Computed values

the bcc Mo(110) / 55.2 O atoms per nm² / bcc Mo(110) junction (listed from the bottom up, close-packed rows parallel) was studied in r²SCAN (remark: an idealized interface; a lower structure may exist), where its Bader charge per area on the O (positive = electron loss) equals -60.7 e/nm².